DFT results

RbNa₃Ag₂Sb₂ (Pm) by r2SCAN+rVV10 -> E_form -0.39 eV atom⁻¹
Rb₂AmO₄ (I4/mmm) by DFT-r2SCAN -> E_form -2.12 eV atom⁻¹